compound & symmetry & case & method & nearest-neighbor Cu-O distance (charge state +3) [Å] & displacement of Cu from the lattice site in charge state +3 [Å] & nearest-neighbor Cu-O distance (charge state +1) [Å] & displacement of Cu from the lattice site in charge state +1 [Å] & nearest-neighbor Cu-O distance (charge state 0) [Å] & displacement of Cu from the lattice site in charge state 0 [Å] \\
\hline
B-Nb2O5 & C2/c & Cu on Nb's site & DD-RSH-CAM & 1.92 & 0.43 & 1.87 & 0.53 & 1.94 & 0.37 \\